Calculated properties

Within r2SCAN with HSE06 band edges, the Pt interstitial in beta-N<sub>4</sub>Si<sub>3</sub> (growth conditions most conducive to defect formation) (remark: further charges may be stable) is found to have a midgap formation energy of 4.88 eV.
Within hybrid DFT (HSE06), the (0001) facet of trigonal F<sub>6</sub>Li<sub>2</sub>Zr (outermost layer half a layer of Li, subsurface 3 F, from the bulk band edges) is found to have an ionisation energy of 9.50 eV.
The Cd vacancy in BeCdSe<sub>2</sub> in #33 was studied in r2SCAN with HSE06 band edges, where its photoluminescence linewidth at 300 K for recombination of a conduction-band electron with the defect in charge state -1 equals 0.34 eV.
A substitutional Te impurity at the Bi site in anti-Ruddlesden–Popper Bi<sub>2</sub>Ca<sub>4</sub>O (growth conditions most conducive to defect formation) was studied in r2SCAN+rVV10 with HSE06 band edges, where its midgap formation energy equals -0.16 eV.
Within r2SCAN with HSE06 band edges, Tb on Ca's site in Ca3Al2N4 in C2/c (site 4e at 0 0.1 0.25, in the growth that favours it most) (remark: further charges may be stable) is found to have a midgap formation energy of 0.47 eV.
The Se vacancy in BiRhSe in #198 was studied in r2SCAN with HSE06 band edges (remark: further charges may be stable), where its zero-phonon line for electron capture in charge state +2 equals 0.47 eV, its Franck–Condon shift for electron capture at charge +2 equals 0.05 eV, its emission peak energy for radiative electron capture in charge state +2 equals 0.41 eV and its photoluminescence linewidth at 300 K for recombination of a conduction-band electron with the defect in charge state +2 equals 0.12 eV.
The (0001) surface of La2PtAl6Si4 in R-3m (ending in Al over Si) was studied in DFT (r2SCAN), where its directionally averaged tensile surface stress equals 0.9 N/m.
Within PBE0, N on O's site next to N on O's site in hexagonal La2O3 in P-3m1 (remark: a level of N_O–N_O may be missing) is found to have an E<sub>b</sub> (isolated defects minus complex) for (N<sub>O</sub>–N<sub>O</sub>)<sup>-2</sup> from N<sub>O</sub><sup>-1</sup> + N<sub>O</sub><sup>-1</sup> of -0.14 eV.
The Zn vacancy in BCl<sub>2</sub>KO<sub>3</sub>Zn<sub>2</sub> in #155 (growth conditions most conducive to defect formation) was studied in r2SCAN with HSE06 band edges (remark: further charges may be stable), where its midgap formation energy equals 2.60 eV.
A substitutional O impurity at the P site in As<sub>3</sub>Be<sub>2</sub>PSi<sub>2</sub> in #5 was studied in r2SCAN with HSE06 band edges, where its photoluminescence linewidth at 300 K for recombination of a conduction-band electron with the defect in charge state +1 equals 0.32 eV.
Within DFT (r2SCAN), the (101) surface of Rh2CoSb in I4/mmm (ending in Sb over Rh and, on the other side, ending in Rh over Co) is found to have an averaged surface energy E<sub>surf</sub> of 1.85 J m⁻² and a mean surface stress (f<sub>xx</sub> + f<sub>yy</sub>)/2 (tension positive) of 3.1 N/m.
Within DD-RSH-CAM, a Si-on-P antisite defect in defect zinc-blende P<sub>4</sub>Si<sub>3</sub> is found to have a (0/+1) level relative to the valence band maximum of 0.48 eV and a donor ionization energy (0/+1) of 0.44 eV.
The (10-1) facet of Al<sub>3</sub>GaN<sub>4</sub> in #8 (outermost layer GaAlN<sub>2</sub>, subsurface Al<sub>2</sub>N<sub>2</sub>, from the bulk band edges) was studied in DFT (r2SCAN), where its conduction band minimum below the vacuum level equals 2.06 eV.
Within r2SCAN with HSE06 band edges, a substitutional Si impurity at the As site in Ag<sub>2</sub>AsO<sub>6</sub>V in #2 (growth conditions most conducive to defect formation) is found to have a midgap formation energy of 1.15 eV.
Within r2SCAN+rVV10, the (1-10) facet of C<sub>11</sub>H<sub>10</sub>Cl<sub>2</sub>CuIN<sub>2</sub>S<sub>2</sub> in #2 (outermost layer H, subsurface HI, from the bulk band edges) is found to have an ionisation energy of 4.32 eV.
A substitutional Eu impurity at the Bi site in BiSb<sub>7</sub>Te<sub>12</sub> in #12 (growth conditions most conducive to defect formation) was studied in r2SCAN+rVV10 with HSE06 band edges (remark: further charges may be stable), where its midgap formation energy equals 0.14 eV.
Within DFT (r2SCAN), the (100) surface of Nb3Ir in Pm-3n (ending in half a plane of Nb over Nb2Ir) is found to have a surface energy γ of 2.80 J m⁻².
Within DFT (r2SCAN), the (100) facet of Heusler AlCo<sub>2</sub>Zr (outermost layer ZrAl, subsurface 2 Co) is found to have a work function of 3.45 eV.
Within r2SCAN+rVV10 with HSE06 band edges, Se on Te's site in InGa2Te3 in C2/m (site 4i at 0.47 0 0.68, in the growth that favours it most) is found to have a midgap formation energy of 0.11 eV.
Within r2SCAN+rVV10, AgIn<sub>3</sub>P<sub>2</sub>Se<sub>2</sub> in #115 is found to have a shortest In–P bond length of 2.55 Å, a shortest In–Se bond length of 2.61 Å and a shortest Ag–Se bond length of 2.63 Å.
Li on Zn's site in MgZn2(AsO4)2 in P21/c was studied in r2SCAN with HSE06 band edges (remark: further charges may be stable), where its acceptor ionization energy (-1/0) equals 1.53 eV and its (-1/0) level's depth below the conduction band minimum equals 3.36 eV.
Within r2SCAN with HSE06 band edges, a substitutional Mg impurity at the Cu site in CuGaO<sub>3</sub>SSr<sub>2</sub> in #129 is found to have a (0/+1) level relative to the valence band maximum of 2.04 eV and a donor ionization energy (0/+1) of 0.02 eV.
V migration by the interstitial mechanism in AlAs (zinc-blende, charge +2, unpaired electrons: 3) was studied in RPA+ on r2SCAN's orbitals, where its activation energy for 3D migration equals 1.79 eV.
The (001) facet of GeRu<sub>2</sub>SiSr<sub>2</sub> in #99 (outermost layer Sr, subsurface Si) was studied in DFT (r2SCAN), where its work function equals 2.42 eV.